{"formula": "near-interface O vacancy in HfO₂/Ge(001)", "case": "depth 2.3 Å in a-HfO₂ from interface 2, the lower face of Ge(001), with 3 Hf nearest neighbours", "xc": "TASK", "remark": "one site in one model; shallow levels aren't counted; a lower structure may be missing", "Fermi-level-independent charge state within the band gap of Ge [e]": 2}
{"formula": "near-interface O vacancy in Al₂O₃/Ge(001)", "case": "0.4 Å deep in a-Al₂O₃ from interface 1 (top (001) surface of Ge)", "xc": "TASK", "remark": "one site in one model; shallow levels aren't counted", "Fermi-level-independent charge state within the band gap of Ge [e]": 0.00}
{"formula": "regular Ge-Ge bond plus H near the GeO₂-on-Ge(001) interface", "case": "1.1 Å deep in Ge, measured from interface 1", "xc": "TASK", "remark": "one site in one model; shallow levels aren't counted; the passivant doesn't stay bonded at the defect; the defect moves or rebonds away from this site; includes a wider rearrangement of the stack", "Fermi-level-independent charge state within the band gap of Ge [e]": -1}
{"formula": "V_Ge near the SiO₂/Ge(001) interface", "case": "7.7 Å into Ge from interface 1, 4-fold Ge-coordinated site", "xc": "r²SCAN", "remark": "one site in one model; shallow levels aren't counted", "Fermi-level-independent charge state within the band gap of Ge [e]": -2}
{"formula": "Si vacancy near the Ge/Si(001) interface with the Ge pseudomorphic", "case": "7.5 Å into Si from interface 1, 4-fold Si-coordinated site", "xc": "HSE", "remark": "one site in one model; shallow levels aren't counted", "Fermi-level-independent charge state within the band gap of Ge [e]": -2}